Computed values

formula & symmetry & case & functional & remark & result \\
\hline
diamond cubic elemental silicon & Fd-3m, no. 227 & Ge-Zn pair (GeSi–ZnSi), charge -2, atom: Si with 1 Zn at 2.33 Å and 3 Si at 2.34 Å, 2.3 Å from the defect & PBEsol ΔSCF on r²SCAN geometries & such values missed their lab check; one k-point can split like atoms by about 0.3 eV; the frozen core may make Si's shifts 10 to 20% too large & ΔE$_B$(Si 2p) relative to the perfect crystal -1.18 eV \\
aqueous [NbO(H3SiO4)(OH)3(H2O)]⁻ & - & distorted octahedral, singlet, ligand bound by 1 O, protonated at O ×3; ligand, in any protonation state: silicate & ωB97M-V/SMD//B3LYP-D4 with no outer waters & - & Nb–ligand Wiberg bond order (O donor) 0.62; Wiberg bond index (WBI) of the Nb–oxo bond 1.76; lowest Wiberg index between niobium and a hydroxo ligand 0.56; maximum Nb–OH Wiberg bond index 0.76; Nb–OH₂ bond order (Wiberg) 0.13 \\
gaseous ZnMeF & - & name: fluoro(methyl)zinc & ωB97X-D3(BJ) & - & Zn–C distance 1.916 Å; Zn–F distance 1.759 Å; angle between the Zn–C and Zn–F bonds 180 ° \\
GaN(10-10) with one OH on each top Ga and one H on each top N, with adsorbed HfCl$_4$ & - & 1.01 intact molecules per nm² & r²SCAN+rVV10 & - & substrate deformation energy E$_{def}$,sub 0.74 eV; deformation energy of the adsorbate 1.32 eV; interaction energy of the deformed adsorbate and surface -4.61 eV; nonlocal dispersion component of E$_{ads}$ -0.53 eV; ZPE change on adsorption 0.02 eV; highest harmonic wavenumber of the adsorbate 359 cm-1 \\
isolated neutral He–Bi diatomic system & - & lowest state found, impact parameter b = 0, vs. E$_{cm}$ & scalar-relativistic Hartree-Fock & not checked against measurements & distance of closest approach at 1000 eV 0.3158 Å; distance of closest approach at 3000 eV 0.1904 Å \\
otherwise clean Al$_{0.25}$Ga$_{0.75}$N(10-10) surface & - & reaction CH3* + H* → CH4(g) (recombinative desorption) at two bonded surface atoms (Ga-CH3 and N-H), 1.29 nm² supercell & transition-state theory on RPBE//r²SCAN+rVV10 & r2SCAN+rVV10 missed its lab check on barriers; one random arrangement of the alloy & log₁₀ of the first-order rate constant for barrier crossing at 700 °C, in s⁻¹ 1.2; log₁₀ of the first-order rate constant for barrier crossing at 900 °C, in s⁻¹ 3.2; log₁₀ of the first-order rate constant for barrier crossing at 1100 °C, in s⁻¹ 4.6 \\
hexagonal ZrIr$_3$B$_4$ & P6$_3$/m, no. 176 & r2SCAN-optimized geometry & LAK & - & mean Fermi velocity v$_F$ 3.55 ×10⁵ m/s \\
cyclo[CH(O)CH$_2$CH$_2$CHCHCH]* → cyclo[CCHCH(O)CH$_2$CH$_2$CH]* + H* on Ru(0001) & - & - & harmonic transition-state theory on r²SCAN+rVV10//rev-vdW-DF2 & the same calculation in rev-vdW-DF2 missed its lab check on barriers & log10 of the forward rate constant in s⁻¹ at 200 °C 8.5; log10 of the forward rate constant in s⁻¹ at 300 °C 9.4; log10 of the forward rate constant in s⁻¹ at 400 °C 9.9; log10 of the reverse rate coefficient in s⁻¹ per surface site at 300 °C, for unit coverages of the reacting species 8.6 \\
amorphous InGaZnO4 (cooled at 270 K/ps) & - & Zn atom (bonded to 4 O; 3.78 Å from the defect) at an O vacancy holding one H (charge +1; as H on metal; the missing O was bonded to 1 In and 2 Zn; nearest metals Zn at 1.8 Å, In at 2.2 Å, Zn at 2.3 Å, In at 2.8 Å and Ga at 3.1 Å) & HSE06 on r²SCAN geometries & such values missed their lab check; a learned potential made the glass; includes a lasting rearrangement of the glass & ⁶⁷Zn quadrupole coupling constant (C_Q) 32.2 MHz \\
fcc Al bicrystal with substitutional Ga at its Σ5 (210)[001] symmetric tilt boundary & - & one Ga atom per 0.18 nm² of GB area, tension normal to the GB at 0 K, lateral lattice parameters fixed, 32-site bicrystal, minimum width 4.0 Å, GB spacing 15 Å & PBEsol & not checked against measurements & relative change in ideal tensile strength σ$_{max}$ from the clean-boundary value -19.3 % \\
the gas-phase reaction Al(EtCp)I2 → AlI2 + EtCp & - & - & a collision-limit estimate on ωB97M-V//PBE0-D3(BJ) with Lindemann falloff & not checked against measurements & log k upper limit (base 10, k in s⁻¹) at 300 °C and 100 Pa N$_2$ -9.9 \\
gas-phase dissociative electron attachment e⁻ + 1,3-C4F6 → C2F3⁻ + C2F3 & - & parent molecule: hexafluoro-1,3-butadiene & CCSD(T)//ωB97X-D3(BJ) & not checked against measurements & thermochemical threshold at 0 K 3.05 eV \\
amorphous In-Ga-Zn oxide (In:Ga:Zn = 4:2:3) & - & O atom (neighbours Ga at 1.90 Å (which has 5 O), Ga at 1.93 Å (5 O), Zn at 1.95 Å (4 O), In at 2.28 Å (6 O)), defect-free, quenched sample 1, 1 eV broadening, energy scale calibrated to ZnO's measured peak & r²SCAN with a full core hole & such values missed their lab check; a learned potential made the glass & O K-edge XANES onset energy at σ = 0.25 Mb 532.79 eV; O K-edge XAS centroid (528–548 eV) 538.80 eV; oxygen K-edge absorption peak energy (1st of 2 peaks) 534.8 eV; absorption peak position E$_{peak}$ at the O K edge (peak 2 of 2) 538.6 eV \\
Ir-site vacancy at the Si-terminated surface of the MnP-type IrSi(011) slab & - & ideal bulk truncation, energetically most favorable termination & RPBE & the same calculation in r2SCAN missed its lab check on pure metals' adatoms; the perfect crystal would probably distort at 0 K; a lower path may exist; the crystal distorts easily, so it may depend on the cell; may not be converged with the cell's size & activation energy for diffusion along [100] (formation + migration), stoichiometric crystal at 300 °C 3.36 eV; sum of formation and migration energies for diffusion across [100], stoichiometric composition at 300 °C 3.94 eV \\
gaseous Ti(NEt2) & - & name: (diethylamido)titanium & PBE0-D3(BJ)//ωB97X-D3(BJ) & not checked against measurements; a ground state's spin is unsure & ionization energy (adiabatic, cation rearranged) 5.54 eV; vertical EA 0.38 eV; adiabatic electron affinity 0.52 eV \\
orthorhombic Ca$_3$Tl$_5$ & Cmcm, no. 63 & r²SCAN meta-GGA geometry, axes labelled c, a, b from longest to shortest & r²SCAN + Boltzmann transport with a constant mean free path & not checked against measurements & three-axis-averaged transverse orbital Δρ/ρ(0) at Bℓ = 100 T nm (ℓ the mean free path) 4.3 %; three-axis-averaged transverse orbital Δρ/ρ(0) at Bℓ = 1000 T nm (ℓ the mean free path) 76 %; orbital LMR at B × MFP = 100 T nm (mean of three axes) 2.1 %; orbital LMR at B × MFP = 1000 T nm (mean of three axes) 27 % \\
cubic VIr$_3$ & Pm-3m, no. 221 & - & TASK & not checked against measurements & spin-summed Fermi surface area 28.6 Å⁻²; mean Fermi velocity v$_F$ 7.18 ×10⁵ m/s; Fermi-level DOS per atom 0.403 states/(eV atom) \\
SiMe2(NMe2)2 adsorbed on β-Si3N4(0001) with 6.0 OH and 6.0 NH per nm² & - & 0.67 intact molecules per nm² & ωB97M-V//r²SCAN+rVV10 & not checked against measurements; the surface is metastable, as it has a lower form & electronic adsorption energy ΔE$_{ads}$, exothermic negative -0.95 eV \\
dissociative electron attachment to gas-phase Co(OH)$_2$ producing Co(OH)⁻ and OH & - & - & r²SCAN-D4//ωB97X-D3(BJ) & not checked against measurements & thermochemical threshold at 0 K 3.10 eV \\
wurtzite GaN with Sc on 41.7% of the cation sites & - & (0001) film at -2% biaxial strain, one quasi-random Ga28Sc20N48 cell & r²SCAN & not checked against measurements & open-circuit longitudinal sound velocity along the c axis 7.38 km/s \\
Mo substituting for Si at the coincidence interface of tetragonal MoSi2(110) with N-terminated wurtzite AlN(000-1) & - & one antisite atom per 0.71 nm², matched at 4:9 surface cells, rotated by 0.1°, AlN strained by -2.8% and -3.1% & r²SCAN & not checked against measurements; an idealized interface, with no sites tried inside the AlN; the conductor would break within itself first; the fracture surfaces are metastable & free-surface segregation energy of an antisite atom from a substitutional site in bulk MoSi$_2$ to the MoSi$_2$ fracture surface (negative if bound) -4.52 eV \\
reaction HfCl$_3$(NSi$_2$H$_6$)(g) + e⁻ → HfCl$_3$⁺(g) + NSi$_2$H$_6$(g) + 2e⁻ & - & - & ωB97M-V//ωB97X-D3(BJ) & not checked against measurements & thermochemical threshold at 0 K 12.79 eV \\
single Ru adatom on the Cu_0.75Pt_0.25 top layer of Cu(100) & - & - & transition-state theory on RPBE with r²SCAN+rVV10's prefactor & not checked against measurements; a lower route may have been missed; the adatom is metastable, as it's lower once it enters or rearranges the surface; the added element's arrangement is assumed; the prefactor is assumed, and may be tenfold off & Γ$_{ex}$ per path for adatom exchange with a surface atom at 25 °C 9.8 s⁻¹; Γ$_{ex}$ per path for adatom exchange with a surface atom at 100 °C 2100 s⁻¹; Γ$_{ex}$ per path for adatom exchange with a surface atom at 250 °C 950000 s⁻¹; Γ$_{ex}$ per path for adatom exchange with a surface atom at 400 °C 2.8e+07 s⁻¹ \\
wz-AlN:Ca,Hf with 16.7% Ca and 16.7% Hf as percentages of all cation sites & - & (0001) thin film under -2% biaxial strain, one quasirandom Al$_{32}$Ca$_8$Hf$_8$N$_{48}$ supercell & r²SCAN & not checked against measurements & basal-plane static dielectric constant at fixed strain 9.53; static dielectric constant parallel to c at constant strain, ε$_∥$^S 11.79 \\
the reaction Mo(N(CH3)2)4* → Mo(N(CH3)2)3* + N(CH3)2* on Mo(110) precovered with 11.4 O per nm² & - & 1.75 nm² cell & optB88-vdW//rev-vdW-DF2 & the same calculation in rev-vdW-DF2 missed its lab check on clean surfaces' barriers; the layer has a lower arrangement that the search missed; the saddle has no imaginary mode on a rigid slab; the layer rearranges into a higher form than its reference, and a lower one may exist; getting through the layer probably has a higher barrier & E$_{TS}$ − E(gas-phase reactant) -2.15 eV \\
amorphous In-Ga-Zn-O (In:Ga:Zn = 3:1:2) & - & O atom (bonded to 1 In and 2 Ga at 1.89 to 2.13 Å), quenched, defect-free, sample ID 2 & HSE06 on r²SCAN geometries & such values missed their lab check; a learned potential made the glass & ¹⁷O C_Q 4.41 MHz \\
gaseous Nb(NEt2) & - & name: (diethylamido)niobium & ωB97M-V//ωB97X-D3(BJ) & - & Nb 5s character of the excess-electron orbital in the relaxed anion 86 %; proportion of the added electron's orbital lying outside the occupied shells of the free atoms at the optimized anion geometry 9 %; RMS radius of the excess-electron orbital in the relaxed anion 2.9 Å \\
gaseous GaMe(SMe) & - & name: (methanethiolato)(methyl)gallium & ωB97M-V//ωB97X-D3(BJ) & - & ΔE$_{relax}$ (cation, neutral geometry → cation geometry) -1.04 eV; ΔE for anion relaxation from the neutral equilibrium structure -0.46 eV \\
amorphous In-Ga-Zn oxide (In:Ga:Zn = 2:1:2) & - & Zn atom (bonded to 4 O; 2.57 Å from the defect) at an O vacancy (charge 0; the missing O was bonded to 1 In, 1 Ga and 2 Zn; nearest metals Zn at 1.5 Å, Ga at 1.7 Å, In at 1.9 Å, Zn at 2.6 Å and Zn at 3.6 Å) & r²SCAN & such values missed their lab check; a learned potential made the glass & ⁶⁷Zn quadrupole coupling constant (C_Q) 33.5 MHz; electric field gradient asymmetry parameter 0.30 \\
pseudomorphic Mo film on monolayer WSe$_2$ & - & θ = 2 ML & r²SCAN+rVV10 & - & Φ 3.55 eV; nearest-neighbor distance from the first layer to substrate Se 2.72 Å; average Bader charge of the first-layer atoms 0.15 e; layer-resolved Hirshfeld spin moment per atom of the top layer, absolute value 0.00 μ_B; d-band center of the top layer relative to the Fermi level -0.01 eV \\
Ti(NH$_3$)Br$_4$* → Ti(NH$_3$)Br$_3$* + Br* on N/Ti-terminated TiN(100) & - & - & RPBE//rev-vdW-DF2 & this method puts whole depositions too far uphill & reaction energy with each species adsorbed separately 0.45 eV \\
orthorhombic titanium disilicide & Fddd, no. 70 & interstitial Si (Si$_\text{i}$), a < b < c axis setting & r²SCAN & not checked against measurements & activation volume of migration along the c axis 0.8 Å^3; harmonic TST attempt frequency (Vineyard) for hops along c 3.0 THz; magnitude of the imaginary frequency at the saddle point along c 2.6 THz \\